Rb2PdBr2Cl2 in Pmm2
functional: r²SCAN+rVV10
electrons per atom (filled shells, Rb 4p): 6.0
band centre from the valence band top (filled shells, Rb 4p): -9.34 eV
electrons per atom (filled shells, Pd 4d): 8.8
band centre from the valence band top (filled shells, Pd 4d): -1.42 eV
electrons per atom (filled shells, Br 4p): 5.5
band centre from the valence band top (filled shells, Br 4p): -1.71 eV

monoclinic CsCuRhCl₆ (cesium copper rhodium chloride) in C2, no. 5
functional: r²SCAN+rVV10
magnetisation: 0.046 T